First-principles data

trigonal LiHf2Cl6 (space group No. 162), at 1.5 GPa by HISS → theoretical band-gap energy 0.00 eV
orthorhombic Mg3TeSe2 (space group No. 71) by HSE06 → theoretical band-gap energy 1.53 eV
trigonal FePb2C6N6 (space group No. 147) by r2SCAN+rVV10 (remark: doubtful) → harmonic mean of the directional hole effective masses 1.834 m_0
orthorhombic Mg2Ni2Al (space group No. 71) by HSE06 → theoretical band-gap energy 0.00 eV
rhombohedral SiP (space group No. 166) by rev-vdW-DF2 → shear modulus (VRH average) 33.40 GPa, modulus of elasticity (Hill average) 79.60 GPa, C11 168.8 GPa, C12 33.28 GPa, C13 9.73 GPa
rhombohedral Ti3MoC3N (space group No. 160) by GGA-PBEsol → atomic volume 9.8 A^3/atom
rhombohedral WNb (space group No. 166) by GGA-PBEsol → atomic volume 16.9 A^3/atom
tetragonal SrMg2Ag4 (space group No. 139) by r²SCAN → formation energy per atom -0.23 eV/atom
orthorhombic HfTi2Ga4 (space group No. 71) by HSE06 → near-Fermi-level density of states (DOS, window half-width ≈ 0.2 eV) 0.349 states/eV per atom
cubic TaCoCu4 (space group No. 216) by r²SCAN → atomic volume 12.2 A^3/atom
orthorhombic K2Cu2STe (space group No. 38) by PET-OMAD-S (machine-learned potential) → minimum optical phonon frequency ω_min at the Γ point (imaginary modes negative) 14.91 cm⁻¹
Sr4CrFeO6 (space group C2/m), -0.8% uniaxial strain along [001] by LDA → net spin moment 0.00 μB/atom